First-principles data

amorphous InGaZnO4 of low density (4.75 g/cm³), O atom (bonded to 1 In, 1 Ga and 1 Zn; to 2 In, 1 Ga and 1 Zn without the defect; 2.37 Å from the defect) at interstitial H (charge -1; as a hydroxyl; nearest metals In at 2.5 Å, Zn at 2.5 Å, In at 2.8 Å, Ga at 2.9 Å and In at 3.0 Å) | LAK on r2SCAN geometries (remark: such values missed their lab check; a learned potential made the glass; metals trap two of the electrons, and in HSE06 such forms are almost never as stable as charge +1) | quadrupole coupling C_Q of ¹⁷O: 4.86 MHz